A neutral Mo vacancy (site 3 of 5) in WMo7N8 (Cm) (32-atom cell, from the pure elements) was studied in DFT-LDA (remark: doubtful: it includes the strain energy of another functional's geometry), where its E_f equals 1.9 eV.
A neutral missing Te atom (next to 3 Sn) in CdSnGe2Te2 (R3m) (24-atom host supercell, chemical potentials taken from the elemental phases) was studied in rev-vdW-DF2, where its E_f equals 1.1 eV.
Within DFT (PBEsol), a neutral missing Se atom in Cd2SeTe (P-4m2) (32-atom host supercell, chemical potentials taken from the elemental phases) is found to have an E_f of 2.8 eV.
A neutral Zr-on-Hf antisite in Hf2ZrTiO8 (I-42m) (24-atom cell, from the pure elements) was studied in SevenNet-0 (machine-learned potential), where its E_f equals 0.6 eV.